{"compound": "YGaS2", "space_group": "R-3m", "method": "r2SCAN+rVV10", "crystal density [g/cm^3]": 3.93, "energy above the convex hull of competing phases [meV atom⁻¹]": 178, "cohesive energy (E_coh) [eV/atom]": 4.91}
{"compound": "Cs2PbCl2F2", "space_group": "I4/mmm", "method": "r2SCAN+rVV10", "crystal density [g/cm^3]": 4.77, "energy above the convex hull of competing phases [meV atom⁻¹]": 29, "cohesive energy (E_coh) [eV/atom]": 3.71}
{"compound": "SrVO3F", "space_group": "Pnma", "method": "DFT-r2SCAN", "crystal density [g/cm^3]": 4.45, "energy above the convex hull of competing phases [meV atom⁻¹]": 17, "cohesive energy (E_coh) [eV/atom]": 5.81}
{"compound": "RbAgF6", "space_group": "R-3", "method": "DFT-r2SCAN", "crystal density [g/cm^3]": 4.08, "energy above the convex hull of competing phases [meV atom⁻¹]": -41, "cohesive energy (E_coh) [eV/atom]": 2.63}
{"compound": "Mg2ZrS4", "space_group": "Cmmm", "method": "DFT (LDA)", "crystal density [g/cm^3]": 3.29}
{"compound": "beta-magnesium pyrophosphate", "space_group": "C2/m", "method": "DFT-r2SCAN", "crystal density [g/cm^3]": 3.15, "cohesive energy (E_coh) [eV/atom]": 5.50, "expt.": "Mg2P2O7 (monoclinic, P21/c): density 3.058 g/cm³"}
{"compound": "ScNb3Ru4", "space_group": "Im-3m", "method": "DFT-r2SCAN", "crystal density [g/cm^3]": 9.55, "cohesive energy (E_coh) [eV/atom]": 6.46, "DOS(EF) [per eV per atom]": 0.92}
{"compound": "Mg6AuGa2", "space_group": "P-62m", "method": "DFT-r2SCAN", "crystal density [g/cm^3]": 4.53, "energy above the convex hull of competing phases [meV atom⁻¹]": 6, "cohesive energy (E_coh) [eV/atom]": 2.43, "DOS(EF) [per eV per atom]": 0.35}
{"compound": "BaCo4Si2P10", "space_group": "C2/m", "method": "DFT-r2SCAN", "crystal density [g/cm^3]": 5.01, "cohesive energy (E_coh) [eV/atom]": 4.29, "DOS(EF) [per eV per atom]": 0.035}
{"compound": "KLi2F3", "space_group": "P-62m", "method": "r2SCAN+rVV10", "crystal density [g/cm^3]": 1.98, "energy above the convex hull of competing phases [meV atom⁻¹]": 136, "cohesive energy (E_coh) [eV/atom]": 4.12}
{"compound": "Na2ZrTeO6", "space_group": "P21/c", "method": "DFT-r2SCAN", "crystal density [g/cm^3]": 5.04, "energy above the convex hull of competing phases [meV atom⁻¹]": -33, "cohesive energy (E_coh) [eV/atom]": 4.96}
{"compound": "Na7CdBC57", "space_group": "P1", "method": "DFT-r2SCAN", "crystal density [g/cm^3]": 2.21, "energy above the convex hull of competing phases [meV atom⁻¹]": 36, "cohesive energy (E_coh) [eV/atom]": 6.78, "DOS(EF) [per eV per atom]": 0.22}
{"compound": "Sb2O2(CO3)", "space_group": "C222_1", "method": "r2SCAN+rVV10", "crystal density [g/cm^3]": 5.84, "energy above the convex hull of competing phases [meV atom⁻¹]": 98, "cohesive energy (E_coh) [eV/atom]": 4.78}
{"compound": "BaPb3Cl8", "space_group": "I4/mmm", "method": "r2SCAN+rVV10", "crystal density [g/cm^3]": 4.96, "energy above the convex hull of competing phases [meV atom⁻¹]": 35, "cohesive energy (E_coh) [eV/atom]": 3.66}
{"compound": "Li2Ra2MoO6", "space_group": "R-3m", "method": "DFT-r2SCAN", "crystal density [g/cm^3]": 7.12, "energy above the convex hull of competing phases [meV atom⁻¹]": -14, "cohesive energy (E_coh) [eV/atom]": 5.14}
{"compound": "TmTl7", "space_group": "Fm-3m", "method": "DFT-r2SCAN", "crystal density [g/cm^3]": 11.93, "energy above the convex hull of competing phases [meV atom⁻¹]": 29, "DOS(EF) [per eV per atom]": 0.60}
{"compound": "Cs2Au3Zn3", "space_group": "P3m1", "method": "r2SCAN+rVV10", "crystal density [g/cm^3]": 7.67, "energy above the convex hull of competing phases [meV atom⁻¹]": 31, "cohesive energy (E_coh) [eV/atom]": 2.48, "DOS(EF) [per eV per atom]": 0.31}
{"compound": "ZrGeSb", "space_group": "P4/nmm", "method": "DFT-r2SCAN", "crystal density [g/cm^3]": 7.46, "energy above the convex hull of competing phases [meV atom⁻¹]": -15, "cohesive energy (E_coh) [eV/atom]": 4.68, "DOS(EF) [per eV per atom]": 0.32}
{"compound": "Li2SiN2", "space_group": "I-42d", "method": "r2SCAN+rVV10", "crystal density [g/cm^3]": 2.59, "cohesive energy (E_coh) [eV/atom]": 4.64}
{"compound": "lithium tetrafluoroaluminate (LiAlF4)", "space_group": "I-4", "method": "r2SCAN+rVV10", "crystal density [g/cm^3]": 1.44, "energy above the convex hull of competing phases [meV atom⁻¹]": 168, "cohesive energy (E_coh) [eV/atom]": 5.00}
{"compound": "SrIn6", "space_group": "P4/nbm", "method": "DFT-r2SCAN", "crystal density [g/cm^3]": 6.50, "cohesive energy (E_coh) [eV/atom]": 2.61, "DOS(EF) [per eV per atom]": 0.35}
{"compound": "BaZn", "space_group": "Pm-3m", "method": "DFT-r2SCAN", "crystal density [g/cm^3]": 4.96, "energy above the convex hull of competing phases [meV atom⁻¹]": 31, "cohesive energy (E_coh) [eV/atom]": 1.91, "DOS(EF) [per eV per atom]": 0.72}
{"compound": "Se5O4", "space_group": "P2", "method": "optB86b-vdW", "crystal density [g/cm^3]": 3.80, "energy above the convex hull of competing phases [meV atom⁻¹]": 125}
{"compound": "KCdSb", "space_group": "P2_13", "method": "DFT-r2SCAN", "crystal density [g/cm^3]": 4.14, "energy above the convex hull of competing phases [meV atom⁻¹]": 76, "cohesive energy (E_coh) [eV/atom]": 1.94}
{"compound": "silver tantalate (AgTaO3)", "space_group": "R-3c", "method": "r2SCAN+rVV10", "crystal density [g/cm^3]": 9.32, "energy above the convex hull of competing phases [meV atom⁻¹]": -7, "cohesive energy (E_coh) [eV/atom]": 6.28, "expt.": "AgTaO3 (perovskite type): density 9.244 g/cm³ (X-ray cell volume)"}
{"compound": "SnGeTeI2", "space_group": "P3m1", "method": "r2SCAN+rVV10", "crystal density [g/cm^3]": 5.53, "energy above the convex hull of competing phases [meV atom⁻¹]": 53, "cohesive energy (E_coh) [eV/atom]": 2.88}
{"compound": "CsYHg4", "space_group": "P6/mmm", "method": "DFT-r2SCAN", "crystal density [g/cm^3]": 8.95, "energy above the convex hull of competing phases [meV atom⁻¹]": 30, "cohesive energy (E_coh) [eV/atom]": 1.48, "DOS(EF) [per eV per atom]": 0.51}
{"compound": "ScZr2C", "space_group": "P6_3/mmc", "method": "DFT-r2SCAN", "crystal density [g/cm^3]": 5.16, "cohesive energy (E_coh) [eV/atom]": 6.28, "DOS(EF) [per eV per atom]": 0.382}
{"compound": "ordered Mg0.6Zn0.4O", "space_group": "I4/mmm", "method": "DFT-r2SCAN", "crystal density [g/cm^3]": 4.97, "energy above the convex hull of competing phases [meV atom⁻¹]": 38, "cohesive energy (E_coh) [eV/atom]": 4.63}
{"compound": "Li2FeO3", "space_group": "Immm", "method": "r2SCAN+U", "crystal density [g/cm^3]": 3.91, "energy above the convex hull of competing phases [meV atom⁻¹]": 36, "DOS(EF) [per eV per atom]": 0.10}
{"compound": "TlBa2PaO6", "space_group": "C2/m", "method": "DFT-r2SCAN", "crystal density [g/cm^3]": 8.04, "cohesive energy (E_coh) [eV/atom]": 5.83}
{"compound": "CaC2-type lutetium dicarbide", "space_group": "I4/mmm", "method": "r2SCAN+rVV10", "crystal density [g/cm^3]": 8.77, "energy above the convex hull of competing phases [meV atom⁻¹]": 96, "cohesive energy (E_coh) [eV/atom]": 7.01, "DOS(EF) [per eV per atom]": 0.22, "expt.": "density 8.728 g/cm³ (X-ray)"}